Calculated properties

Sr2Pt4Si3 (space group C2), neutral Pt-on-Si antisite (4-fold site), 36-atom cell by SCAN+rVV10 (remark: doubtful: the cells may differ in a second way, such as a distortion that only some of them made, so their differences needn't come from the stated change) → average DOS within approximately ±0.4 eV of the Fermi level 0.424 states/eV per atom
Rb2NiF4 (space group I4/mmm), Cu substituting for Ni, 1 in 4 by DFT-PBEsol → net spin magnetic moment per cell 1 Bohr magnetons, highest spin moment of any atom 1.557 Bohr magnetons